Cu3Au3Nb2Se8 (space group R3m), temperature: 600, bands: hse06, carriers: holes, doping: 19 by r2SCAN's bands fitted to HSE06's (with spin-orbit coupling) → band gap of the bands used, in HSE06 with spin-orbit coupling 1.86 eV